First-principles data

cubic CoSi (P213), B bound to the Co vacancy / r2SCAN+rVV10 on rescaled r2SCAN geometries (remark: not checked against measurements) / log10 of the vacancy concentration per host atom required to trap 50% of the B at 100 °C -8.1 / log10 of the vacancy concentration per host atom required to trap 50% of the B at 400 °C -5.1 / log10 of the vacancy concentration per host atom required to trap 50% of the B at 800 °C -3.7
trigonal Ta2C (P-3m1), B bound to the Ta vacancy / PBEsol on rescaled r2SCAN geometries (remark: not checked against measurements) / log10 of the vacancy concentration per host atom required to trap 50% of the B at 100 °C -18.1 / log10 of the vacancy concentration per host atom required to trap 50% of the B at 400 °C -10.5 / log10 of the vacancy concentration per host atom required to trap 50% of the B at 800 °C -7.0